Relaxed structures from a DFT study of SiH3 adsorbed on Ni/Si-terminated NiSi(111) precovered with 1.3 iPr-amd per nm²

They can include metastable forms and reference structures, such as a clean host or a free molecule. Learned potentials proposed many of the starting structures, and made any amorphous part.

A slab (C16H37N4Ni56Si65), relaxed in rev-vdW-DF2 with the first 68 atoms held:
178
Lattice="12.7812 0 0 -2.3901 12.0786 0 0 0 27.5" pbc="T T F"
Si 12.391 1.375 6
Si 5.402 4.395 6
Si 11.195 7.415 6
Si 4.207 10.434 6
Ni 7.761 0.351 6.214
Ni 0.773 3.371 6.214
Ni 6.566 6.391 6.214
Ni -0.422 9.41 6.214
Si 2.795 2.331 6.349
Si 8.588 5.351 6.349
Si 1.6 8.37 6.349
Si 7.393 11.39 6.349
Si 8.068 2.721 6.425
Si 1.08 5.741 6.425
Si 6.873 8.76 6.425
Si -0.115 11.78 6.425
Ni 10.09 1.681 6.56
Ni 3.102 4.701 6.56
Ni 8.895 7.721 6.56
Ni 1.907 10.74 6.56
Si 5.46 0.657 6.774
Si 11.253 3.677 6.774
Si 4.265 6.697 6.774
Si 10.058 9.716 6.774
Ni 4.741 2.824 7.511
Ni 10.534 5.844 7.511
Ni 3.546 8.863 7.511
Ni 9.339 11.883 7.511
Ni 1.213 1.257 7.78
Ni 7.007 4.277 7.78
Ni 0.018 7.296 7.78
Ni 5.811 10.316 7.78
Si 7.483 0.404 8.517
Si 0.494 3.424 8.517
Si 6.288 6.443 8.517
Si -0.701 9.463 8.517
Ni 8.646 2.4 8.731
Ni 1.658 5.42 8.731
Ni 7.451 8.439 8.731
Ni 0.463 11.459 8.731
Si 10.668 1.36 8.866
Si 3.16 1.75 8.942
Si 3.68 4.379 8.866
Si 8.953 4.77 8.942
Si 9.473 7.399 8.866
Si 1.965 7.789 8.942
Si 2.485 10.419 8.866
Si 7.758 10.809 8.942
Ni 5.182 0.71 9.077
Ni 10.975 3.73 9.077
Ni 3.987 6.749 9.077
Ni 9.78 9.769 9.077
Si 6.345 2.706 9.291
Si -0.643 5.725 9.291
Si 5.15 8.745 9.291
Si -1.838 11.765 9.291
Ni -0.167 1.853 10.028
Ni 5.627 4.873 10.028
Ni -1.362 7.892 10.028
Ni 4.432 10.912 10.028
Ni 9.087 0.286 10.296
Ni 2.099 3.305 10.296
Ni 7.892 6.325 10.296
Ni 0.903 9.345 10.296
Si 8.368 2.453 11.033
Si 1.38 5.472 11.033
Si 7.173 8.492 11.033
Si 0.185 11.512 11.033
Ni 9.524 4.446 11.23
Ni 3.697 1.445 11.275
Ni 2.549 7.492 11.256
Ni 8.312 10.489 11.273
Si 5.728 0.385 11.398
Si 11.024 0.792 11.418
Si 11.567 3.421 11.369
Si 4.043 3.799 11.445
Si 4.555 6.406 11.402
Si 10.323 9.421 11.404
Si 2.839 9.862 11.445
Si 9.807 6.833 11.494
Ni -2.154 11.78 11.53
Ni 6.065 2.742 11.582
Ni -0.926 5.77 11.598
Ni 4.842 8.776 11.561
Si 0.273 7.738 11.708
Si 7.237 4.747 11.79
Si 1.404 1.718 11.876
Si 6.027 10.773 11.858
Ni 6.507 6.932 12.507
Ni 7.685 0.874 12.564
Ni 0.717 3.918 12.601
Ni -0.55 9.947 12.609
Ni 9.925 2.344 12.802
Ni 2.975 5.351 12.832
Ni 1.708 11.366 12.844
Ni 8.813 8.415 12.972
Ni 11.513 0.452 13.629
Si 9.194 4.381 13.628
Si 3.401 1.373 13.656
Ni 4.543 3.444 13.658
Ni 10.284 6.471 13.693
Si 2.189 7.359 13.659
Ni 3.237 9.448 13.671
Si 8.023 10.454 13.652
Si 11.86 2.848 13.85
Ni -0.126 7.496 13.841
Si -1.617 11.586 13.805
Si 5.192 8.336 13.909
Si 3.668 11.857 13.889
Si 6.474 2.329 13.966
Ni 6.856 4.602 13.985
Si -0.629 5.298 14.014
Si 4.948 5.832 13.962
Si 10.83 8.82 14.133
Ni 5.638 10.647 14.146
Si 9.317 0.63 14.208
Ni 1.071 1.772 14.193
Si 8.056 6.541 14.228
Si 0.988 9.537 14.229
Si 2.375 3.656 14.277
H 3.557 5.431 15.82
H 5.496 10.493 15.837
H 2.233 11.044 15.775
H 11.846 0.965 15.927
H 9.613 7.631 15.889
N -1.625 8.957 16.005
N 0.518 9.961 15.968
N 0.684 2.193 16.142
N 2.192 3.943 16.067
Si 6.092 11.925 16.217
H 2.817 0.528 16.515
C -0.558 9.476 16.635
C 1.595 10.772 16.634
H 11.063 3.254 16.722
C 3.087 4.948 16.695
C 10.122 8.145 16.726
H 8.684 9.766 16.7
C 12.329 1.476 16.782
C 1.32 3.165 16.768
H 4.757 3.576 16.831
H 1.529 6.46 16.822
H 7.363 0.55 16.922
H 2.887 9.081 17.027
H -1.258 6.52 17.075
H -1.801 11.701 17.119
C 3.53 0.042 17.198
H 7.127 11.523 17.222
H 4.416 0.692 17.278
H 10.292 1.808 17.404
C 11.233 2.378 17.369
C 2.388 6.106 17.415
C 9.026 8.977 17.386
C 4.251 4.32 17.465
H 3.107 6.936 17.495
H 9.869 6.225 17.646
C 10.66 6.988 17.574
H 8.165 8.322 17.596
C 2.523 9.976 17.552
C -0.014 0.337 17.698
H 4.987 5.101 17.711
H 3.398 10.602 17.787
C -0.523 9.469 18.142
H 9.486 11.888 18.067
C 1.11 3.456 18.234
H 0.684 12.067 18.198
H 9.329 9.447 18.333
H 11.435 2.732 18.388
H 3.95 3.833 18.404
H 0.401 4.287 18.361
H 2.05 5.867 18.432
H 0.035 8.587 18.494
H 2.063 9.672 18.502
H -0.016 10.355 18.527
H 0.579 0.66 18.567
H 10.942 7.272 18.597
H -1.526 9.441 18.569
H 2.05 3.741 18.712
H 0.716 2.586 18.758

A slab (C16H37N4Ni56Si65), relaxed in rev-vdW-DF2 with the first 68 atoms held:
178
Lattice="12.7812 0 0 -2.3901 12.0786 0 0 0 27.5" pbc="T T F"
Si 12.391 1.375 6
Si 5.402 4.395 6
Si 11.195 7.415 6
Si 4.207 10.434 6
Ni 7.761 0.351 6.214
Ni 0.773 3.371 6.214
Ni 6.566 6.391 6.214
Ni -0.422 9.41 6.214
Si 2.795 2.331 6.349
Si 8.588 5.351 6.349
Si 1.6 8.37 6.349
Si 7.393 11.39 6.349
Si 8.068 2.721 6.425
Si 1.08 5.741 6.425
Si 6.873 8.76 6.425
Si -0.115 11.78 6.425
Ni 10.09 1.681 6.56
Ni 3.102 4.701 6.56
Ni 8.895 7.721 6.56
Ni 1.907 10.74 6.56
Si 5.46 0.657 6.774
Si 11.253 3.677 6.774
Si 4.265 6.697 6.774
Si 10.058 9.716 6.774
Ni 4.741 2.824 7.511
Ni 10.534 5.844 7.511
Ni 3.546 8.863 7.511
Ni 9.339 11.883 7.511
Ni 1.213 1.257 7.78
Ni 7.007 4.277 7.78
Ni 0.018 7.296 7.78
Ni 5.811 10.316 7.78
Si 7.483 0.404 8.517
Si 0.494 3.424 8.517
Si 6.288 6.443 8.517
Si -0.701 9.463 8.517
Ni 8.646 2.4 8.731
Ni 1.658 5.42 8.731
Ni 7.451 8.439 8.731
Ni 0.463 11.459 8.731
Si 10.668 1.36 8.866
Si 3.16 1.75 8.942
Si 3.68 4.379 8.866
Si 8.953 4.77 8.942
Si 9.473 7.399 8.866
Si 1.965 7.789 8.942
Si 2.485 10.419 8.866
Si 7.758 10.809 8.942
Ni 5.182 0.71 9.077
Ni 10.975 3.73 9.077
Ni 3.987 6.749 9.077
Ni 9.78 9.769 9.077
Si 6.345 2.706 9.291
Si -0.643 5.725 9.291
Si 5.15 8.745 9.291
Si -1.838 11.765 9.291
Ni -0.167 1.853 10.028
Ni 5.627 4.873 10.028
Ni -1.362 7.892 10.028
Ni 4.432 10.912 10.028
Ni 9.087 0.286 10.296
Ni 2.099 3.305 10.296
Ni 7.892 6.325 10.296
Ni 0.903 9.345 10.296
Si 8.368 2.453 11.033
Si 1.38 5.472 11.033
Si 7.173 8.492 11.033
Si 0.185 11.512 11.033
Ni 9.514 4.458 11.244
Ni 2.537 7.476 11.236
Ni 8.328 10.479 11.217
Ni 3.697 1.447 11.272
Si 5.729 0.367 11.41
Si 11.55 3.402 11.405
Si 4.024 3.824 11.442
Si 4.576 6.431 11.403
Si 10.358 9.425 11.419
Si 11.014 0.781 11.469
Ni 6.022 2.73 11.529
Si 9.826 6.83 11.467
Si 2.838 9.848 11.466
Ni -2.142 11.788 11.546
Ni -0.933 5.77 11.593
Ni 4.862 8.79 11.576
Si 0.242 7.764 11.759
Si 6.041 10.786 11.791
Si 1.404 1.724 11.899
Si 7.212 4.734 11.858
Ni 7.69 0.884 12.519
Ni 0.703 3.931 12.617
Ni 6.51 6.95 12.6
Ni -0.488 9.968 12.578
Ni 9.924 2.344 12.846
Ni 2.964 5.393 12.836
Ni 8.748 8.409 12.843
Ni 1.756 11.427 12.834
Si 9.263 4.449 13.608
Si 2.202 7.472 13.593
Si 8.018 10.472 13.595
Ni 11.507 0.48 13.681
Si 3.43 1.414 13.664
Ni 4.524 3.499 13.661
Ni 10.311 6.538 13.706
Ni 3.337 9.551 13.676
Si 6.439 2.355 13.817
Ni -0.149 7.67 13.938
Si 5.256 8.423 13.937
Si -1.687 11.487 13.873
Si 11.868 2.855 13.956
Si -0.553 5.401 13.961
Si 4.93 5.857 13.953
Si 10.703 8.905 13.995
Ni 5.657 10.701 13.984
Si 3.705 11.908 14.024
Ni 6.948 4.704 14.148
Ni 1.116 1.742 14.223
Si 9.273 0.542 14.271
Si 2.336 3.705 14.293
Si 8.106 6.707 14.273
Si 1.113 9.648 14.251
H 2.338 6.008 15.638
H 8.133 8.917 15.729
H 7.427 2.668 15.91
N 2.094 4.032 16.062
N 7.306 4.691 16.137
N 7.823 6.935 16.056
N 1.108 1.946 16.247
H 0.344 0.049 16.276
H 11.228 1.573 16.486
C 2.266 5.424 16.572
C 8.005 8.296 16.632
Si 1.214 9.99 16.565
H 4.437 5.346 16.722
C 1.597 3.017 16.834
H 5.205 3.083 16.797
C 7.358 3.353 16.778
H 0.105 5.629 16.797
C 7.609 5.798 16.783
H 5.848 8.6 16.773
H 10.146 8.009 16.941
H 1.614 11.404 16.874
C 0.434 0.862 17.015
H 9.512 3.46 17.066
H 2.279 9.1 17.133
H 1.039 7.073 17.23
C 3.577 5.695 17.315
C 1.026 5.975 17.292
C 6.76 8.855 17.332
H -0.05 9.673 17.308
C 11.786 1.264 17.382
C 9.291 8.482 17.448
H 6.829 9.954 17.356
C 6.058 2.966 17.484
H 3.684 6.783 17.457
H 9.506 9.559 17.527
H 8.754 1.953 17.622
C 8.629 3.046 17.578
H 11.26 0.404 17.826
H 6.109 1.906 17.782
H 2.256 0.192 18.037
H 11.759 2.092 18.108
C 1.174 0.244 18.211
C 1.711 3.135 18.335
H 3.63 5.218 18.306
C 7.759 5.849 18.282
H -1.576 11.291 18.335
H 5.862 3.566 18.386
H 0.974 5.709 18.357
H 6.646 8.511 18.37
H 9.216 8.083 18.469
H 8.613 3.418 18.612
H 2.051 4.12 18.644
H 8.82 5.775 18.563
H 2.451 2.405 18.69
H 7.376 6.793 18.677
H 0.759 2.924 18.835
H 7.213 5.034 18.761
H 0.988 0.769 19.157

A slab (C16H37N4Ni56Si65), relaxed in rev-vdW-DF2 with the first 68 atoms held:
178
Lattice="12.7812 0 0 -2.3901 12.0786 0 0 0 27.5" pbc="T T F"
Si 12.391 1.375 6
Si 5.402 4.395 6
Si 11.195 7.415 6
Si 4.207 10.434 6
Ni 7.761 0.351 6.214
Ni 0.773 3.371 6.214
Ni 6.566 6.391 6.214
Ni -0.422 9.41 6.214
Si 2.795 2.331 6.349
Si 8.588 5.351 6.349
Si 1.6 8.37 6.349
Si 7.393 11.39 6.349
Si 8.068 2.721 6.425
Si 1.08 5.741 6.425
Si 6.873 8.76 6.425
Si -0.115 11.78 6.425
Ni 10.09 1.681 6.56
Ni 3.102 4.701 6.56
Ni 8.895 7.721 6.56
Ni 1.907 10.74 6.56
Si 5.46 0.657 6.774
Si 11.253 3.677 6.774
Si 4.265 6.697 6.774
Si 10.058 9.716 6.774
Ni 4.741 2.824 7.511
Ni 10.534 5.844 7.511
Ni 3.546 8.863 7.511
Ni 9.339 11.883 7.511
Ni 1.213 1.257 7.78
Ni 7.007 4.277 7.78
Ni 0.018 7.296 7.78
Ni 5.811 10.316 7.78
Si 7.483 0.404 8.517
Si 0.494 3.424 8.517
Si 6.288 6.443 8.517
Si -0.701 9.463 8.517
Ni 8.646 2.4 8.731
Ni 1.658 5.42 8.731
Ni 7.451 8.439 8.731
Ni 0.463 11.459 8.731
Si 10.668 1.36 8.866
Si 3.16 1.75 8.942
Si 3.68 4.379 8.866
Si 8.953 4.77 8.942
Si 9.473 7.399 8.866
Si 1.965 7.789 8.942
Si 2.485 10.419 8.866
Si 7.758 10.809 8.942
Ni 5.182 0.71 9.077
Ni 10.975 3.73 9.077
Ni 3.987 6.749 9.077
Ni 9.78 9.769 9.077
Si 6.345 2.706 9.291
Si -0.643 5.725 9.291
Si 5.15 8.745 9.291
Si -1.838 11.765 9.291
Ni -0.167 1.853 10.028
Ni 5.627 4.873 10.028
Ni -1.362 7.892 10.028
Ni 4.432 10.912 10.028
Ni 9.087 0.286 10.296
Ni 2.099 3.305 10.296
Ni 7.892 6.325 10.296
Ni 0.903 9.345 10.296
Si 8.368 2.453 11.033
Si 1.38 5.472 11.033
Si 7.173 8.492 11.033
Si 0.185 11.512 11.033
Ni 3.729 1.437 11.235
Ni 9.526 4.437 11.219
Ni 8.319 10.499 11.241
Ni 2.504 7.485 11.272
Si 5.77 0.394 11.4
Si 11.561 3.385 11.425
Si 4.533 6.404 11.414
Si 10.352 9.441 11.402
Si 2.828 9.864 11.439
Si 11.022 0.791 11.469
Si 4.03 3.81 11.469
Ni -0.95 5.747 11.542
Si 9.817 6.82 11.472
Ni 4.827 8.768 11.527
Ni 6.057 2.752 11.573
Ni -2.126 11.81 11.597
Si 1.432 1.73 11.767
Si 7.238 4.746 11.791
Si 0.209 7.764 11.884
Si 6.018 10.771 11.851
Ni 6.498 6.92 12.519
Ni 7.707 0.909 12.597
Ni 0.714 3.935 12.602
Ni -0.499 9.976 12.615
Ni 9.944 2.369 12.848
Ni 2.95 5.386 12.848
Ni 8.72 8.383 12.844
Ni 1.768 11.434 12.832
Si 3.399 1.431 13.592
Si 9.216 4.437 13.596
Si 8.067 10.49 13.604
Ni 11.505 0.5 13.711
Ni 4.542 3.511 13.67
Ni 10.31 6.528 13.689
Si 2.226 7.456 13.662
Ni 3.329 9.537 13.654
Si 5.237 8.385 13.812
Si 6.461 2.385 13.931
Si -0.484 5.471 13.857
Si 3.735 11.897 13.944
Ni 1.049 1.638 13.954
Si 11.894 2.868 14.001
Ni 6.858 4.663 13.985
Si 4.906 5.866 14.024
Si 10.655 8.912 13.952
Si -1.744 11.448 13.976
Ni 5.747 10.732 14.136
Ni -0.092 7.803 14.186
Si 9.296 0.657 14.273
Si 2.329 3.603 14.285
Si 8.081 6.585 14.287
Si 1.143 9.748 14.286
H 9.299 2.854 15.742
H 1.198 12.046 15.673
H 6.241 8.684 15.882
N 8.988 0.87 16.056
H 11.189 6.541 16.089
N 0.901 10.067 16.056
N 6.087 10.703 16.123
N -0.248 8.065 16.176
C 9.161 2.228 16.64
Si 2.692 3.846 16.603
H 0.528 5.52 16.567
C 1.144 11.438 16.594
H 3.317 11.267 16.675
H 6.999 2.51 16.775
H 4.01 9.04 16.773
C 0.313 9.079 16.798
C 6.157 9.362 16.755
C 6.376 11.809 16.776
H 3.088 5.253 16.945
C -0.992 7.002 16.895
H -0.994 11.715 16.943
H 11.303 1.966 16.956
H 3.845 2.958 16.969
H 8.304 9.509 17.033
C 7.908 2.784 17.33
H 7.964 3.884 17.336
C 2.49 11.643 17.295
H 5.034 0.645 17.446
H 2.41 1.027 17.364
C -0.067 5.907 17.406
C -0.033 12.009 17.393
C 10.435 2.405 17.471
H 1.556 3.445 17.498
C 4.867 8.936 17.457
H 10.627 3.483 17.591
H 7.58 7.985 17.589
H 10.265 8.401 17.582
C 7.434 9.075 17.551
H 4.945 7.874 17.739
H -0.653 5.071 17.818
C 10.751 7.474 17.92
H 9.969 6.701 17.995
H 0.632 6.249 18.184
C 0.39 9.16 18.304
H 2.549 11.157 18.282
C 6.492 11.854 18.278
H 7.798 2.455 18.374
H 4.658 9.518 18.368
H -0.022 11.711 18.45
H 10.359 1.971 18.477
H 7.415 9.444 18.585
H 1.24 9.774 18.612
H 7.547 11.798 18.585
H 8.471 0.71 18.669
H 0.523 8.161 18.728
H -0.522 9.592 18.736
H 5.95 11.026 18.738
H 11.154 7.632 18.929

A slab (C16H37N4Ni56Si65), relaxed in rev-vdW-DF2 with the first 68 atoms held:
178
Lattice="12.7812 0 0 -2.3901 12.0786 0 0 0 27.5" pbc="T T F"
Si 12.391 1.375 6
Si 5.402 4.395 6
Si 11.195 7.415 6
Si 4.207 10.434 6
Ni 7.761 0.351 6.214
Ni 0.773 3.371 6.214
Ni 6.566 6.391 6.214
Ni -0.422 9.41 6.214
Si 2.795 2.331 6.349
Si 8.588 5.351 6.349
Si 1.6 8.37 6.349
Si 7.393 11.39 6.349
Si 8.068 2.721 6.425
Si 1.08 5.741 6.425
Si 6.873 8.76 6.425
Si -0.115 11.78 6.425
Ni 10.09 1.681 6.56
Ni 3.102 4.701 6.56
Ni 8.895 7.721 6.56
Ni 1.907 10.74 6.56
Si 5.46 0.657 6.774
Si 11.253 3.677 6.774
Si 4.265 6.697 6.774
Si 10.058 9.716 6.774
Ni 4.741 2.824 7.511
Ni 10.534 5.844 7.511
Ni 3.546 8.863 7.511
Ni 9.339 11.883 7.511
Ni 1.213 1.257 7.78
Ni 7.007 4.277 7.78
Ni 0.018 7.296 7.78
Ni 5.811 10.316 7.78
Si 7.483 0.404 8.517
Si 0.494 3.424 8.517
Si 6.288 6.443 8.517
Si -0.701 9.463 8.517
Ni 8.646 2.4 8.731
Ni 1.658 5.42 8.731
Ni 7.451 8.439 8.731
Ni 0.463 11.459 8.731
Si 10.668 1.36 8.866
Si 3.16 1.75 8.942
Si 3.68 4.379 8.866
Si 8.953 4.77 8.942
Si 9.473 7.399 8.866
Si 1.965 7.789 8.942
Si 2.485 10.419 8.866
Si 7.758 10.809 8.942
Ni 5.182 0.71 9.077
Ni 10.975 3.73 9.077
Ni 3.987 6.749 9.077
Ni 9.78 9.769 9.077
Si 6.345 2.706 9.291
Si -0.643 5.725 9.291
Si 5.15 8.745 9.291
Si -1.838 11.765 9.291
Ni -0.167 1.853 10.028
Ni 5.627 4.873 10.028
Ni -1.362 7.892 10.028
Ni 4.432 10.912 10.028
Ni 9.087 0.286 10.296
Ni 2.099 3.305 10.296
Ni 7.892 6.325 10.296
Ni 0.903 9.345 10.296
Si 8.368 2.453 11.033
Si 1.38 5.472 11.033
Si 7.173 8.492 11.033
Si 0.185 11.512 11.033
Ni 9.524 4.446 11.23
Ni 3.697 1.445 11.276
Ni 2.549 7.492 11.257
Ni 8.312 10.489 11.273
Si 5.728 0.385 11.398
Si 11.024 0.792 11.418
Si 11.568 3.421 11.369
Si 4.043 3.8 11.444
Si 4.555 6.407 11.401
Si 10.322 9.422 11.404
Si 2.839 9.862 11.446
Si 9.807 6.833 11.495
Ni -2.155 11.78 11.529
Ni 6.065 2.743 11.581
Ni -0.926 5.77 11.599
Ni 4.842 8.776 11.561
Si 0.273 7.738 11.709
Si 7.237 4.748 11.789
Si 1.404 1.719 11.877
Si 6.027 10.773 11.858
Ni 6.507 6.933 12.508
Ni 7.685 0.874 12.564
Ni 0.717 3.918 12.601
Ni -0.551 9.948 12.61
Ni 9.925 2.344 12.802
Ni 2.976 5.352 12.831
Ni 1.708 11.367 12.844
Ni 8.813 8.416 12.972
Ni 11.514 0.453 13.631
Si 9.194 4.382 13.627
Si 3.401 1.373 13.657
Ni 4.544 3.444 13.655
Ni 10.284 6.471 13.694
Si 2.189 7.36 13.659
Ni 3.236 9.45 13.671
Si 8.023 10.455 13.652
Si 11.86 2.849 13.849
Ni -0.125 7.496 13.841
Si -1.614 11.591 13.803
Si 5.192 8.338 13.909
Si 3.668 11.858 13.889
Si 6.474 2.33 13.966
Ni 6.856 4.603 13.985
Si -0.628 5.299 14.014
Si 4.948 5.833 13.96
Si 10.83 8.819 14.132
Ni 5.638 10.649 14.147
Si 9.317 0.631 14.207
Ni 1.071 1.776 14.196
Si 8.057 6.541 14.229
Si 0.986 9.539 14.23
Si 2.377 3.658 14.277
H 3.597 5.401 15.823
H 5.499 10.493 15.837
H 2.234 11.039 15.777
H 11.847 0.968 15.935
H 9.591 7.66 15.889
N -1.633 8.968 16.003
N 0.515 9.963 15.968
N 0.68 2.204 16.145
N 2.196 3.946 16.067
Si 6.088 11.929 16.216
H 2.821 0.531 16.509
C -0.565 9.484 16.634
C 1.593 10.771 16.635
H 11.049 3.261 16.703
C 3.11 4.932 16.697
C 10.106 8.168 16.725
H 8.689 9.807 16.697
C 12.324 1.49 16.786
C 1.316 3.178 16.768
H 4.75 3.526 16.839
H 1.585 6.479 16.812
H 7.355 0.554 16.914
H 2.873 9.073 17.038
H -1.293 6.529 17.076
H -1.8 11.722 17.146
C 3.531 0.044 17.195
H 7.12 11.534 17.227
H 4.419 0.692 17.275
H 10.284 1.819 17.398
C 11.222 2.393 17.36
C 2.435 6.11 17.408
C 9.018 9.013 17.384
C 4.254 4.277 17.473
H 3.171 6.924 17.483
C 10.631 7.008 17.576
H 8.149 8.369 17.591
C 2.517 9.975 17.557
C -0.015 0.363 17.716
H 5.004 5.042 17.729
H 9.832 6.253 17.651
H 3.396 10.596 17.787
C -0.53 9.478 18.141
H 9.486 11.916 18.093
C 1.093 3.489 18.227
H 0.683 12.073 18.194
H 0.392 4.33 18.335
H 9.325 9.479 18.332
H 11.419 2.76 18.376
H 3.936 3.791 18.407
H 2.09 5.886 18.426
H 0.023 8.593 18.492
H 2.056 9.68 18.509
H -0.019 10.361 18.526
H 0.576 0.699 18.581
H 10.918 7.292 18.597
H -1.533 9.454 18.568
H 2.03 3.771 18.713
H 0.683 2.63 18.76
